| formula | space group | method | result |
|---|---|---|---|
| LaNi3 | R-3m, no. 166 | DFT (r2SCAN) | resistivity–mean free path product along the worst axis 23.5 ×10⁻¹⁶ Ω m²; spin polarization of the current 16 % |
| Cs2Ca2P6O18·2H2O | P2_1/c, no. 14 | DFT (r2SCAN) | principal EFG component Vzz at the Cs site 3.72 ×10²¹ V/m²; asymmetry parameter of the electric field gradient at Cs 0.53; Cs quadrupolar coupling constant CQ (absolute value) 0.309 MHz; highest pure quadrupole resonance frequency of cesium 0.064 MHz; principal EFG component Vzz at the Ca site -2.12 ×10²¹ V/m²; asymmetry parameter of the electric field gradient at Ca 0.50 |
| Sr3ZnGe2O8 | P-3m1, no. 164 | DFT (r2SCAN) | average Bader volume of Sr 16.7 Å3; average Bader volume of Zn 8.3 Å3; average Bader volume of Ge 7.5 Å3; average Bader volume of O 14.6 Å3 |
| Ni7As | Fm-3m, no. 225 | DFT (r2SCAN) | principal EFG component Vzz at the As site 0.00 ×10²¹ V/m² |
| PrCdGa | P-62m, no. 189 | DFT (r2SCAN) | C11 114 GPa; C12 37.6 GPa; C13 45.8 GPa; C33 113 GPa; C44 56.2 GPa |
| SrZn2As2 | Pnma, no. 62 | DFT (r2SCAN) | r2SCAN gap without SOC 0.86 eV |
| SrNiGeN | P4/nmm, no. 129 | DFT (r2SCAN) | Re εr at 633 nm wavelength 3.9; imaginary part of the dielectric function at 633 nm 9.8 |
| ordered Mg0.25Zn0.75Ag | P4/mmm, no. 123 | DFT (r2SCAN) | unscreened free-electron (Drude) plasma energy 8.89 eV; smallest principal value of unscreened ħω_p 8.69 eV; energy of the lowest plasmon mode 7.52 eV; plasmonic figure of merit −ε′/ε″ at 633 nm 2.4; αs (opaque sample) 18 %; T_lum (film thickness 10 nm) 41 % |